Calculated properties

FeB-type LaSi (010) (Pnma, #62) was studied in r2SCAN+rVV10, where its surface energy σ equals 1.04 J m⁻².
Within r2SCAN meta-GGA, TaVMo4 (Cmmm, #65) is found to have a compression modulus of 249 GPa.